Computed values

Crystal & Symmetry & System & Method & Remark & Result \\
\hline
alpha-quartz SiO₂ & - & Pd substitutional on Si, net spin 1 μB at charge +1 and 2 μB at charge 0 & r2SCAN + one-dimensional multiphonon theory with HSE06 coupling & the spin is unsure; a lower state was found; from an extrapolated curve; such values missed their lab check badly, and real capture can be far faster & σp(T = 300 K) for direct multiphonon capture of a hole at a defect of charge 0 3.4e-16 cm² \\
amorphous InGaZnO₄ cooled from the melt at 270 K/ps & - & O atom (of those within 4 Å) whose 1s level changes most at an O vacancy (charge 0) & r2SCAN with half a core hole & such values missed their lab check; a learned potential made the glass; some sites aren't minima in HSE06; some sites include a lasting rearrangement of the glass & first-moment (centroid) shift ΔE of the O K-edge absorption versus the same atom in the defect-free host, mean for 16 sites -0.14 eV; lowest value over 16 sites of the oxygen K-edge X-ray absorption centroid shift, referenced to the same atom without the defect -0.58 eV; shift in the center of gravity of the O K-edge absorption spectrum relative to the same atom in the defect-free structure, highest value among 16 sites 0.16 eV; standard deviation (1σ) of the O K-edge absorption centroid shift over 16 sites 0.20 eV \\
polar orthorhombic HfO₂ & Pca2₁ & Si substitutional on Hf, charge -1, spin 1/2, about C1 symmetry, nucleus: O with 1 Si at 1.70 Å and 2 Hf at 2.09 to 2.24 Å, 1.7 Å from the atom with the most spin & PBEsol on HSE06 geometries & the electron may be partly the host's own & Fermi contact hyperfine coupling a_iso of ¹⁷O -32.7 MHz; ¹⁷O anisotropic hfi parameter (A∥ − a)/2 -5.90 MHz; site spin magnetisation (Voronoi-cell integration) 0.038 electrons \\
CHCHCHCCCHO adsorbed on Ru(10-11) & - & - & optB88-vdW//rev-vdW-DF2 & the same calculation in rev-vdW-DF2 missed its lab check & ΔEf (vs. CH₄(g), H₂O(g), H₂(g)) 4.91 eV \\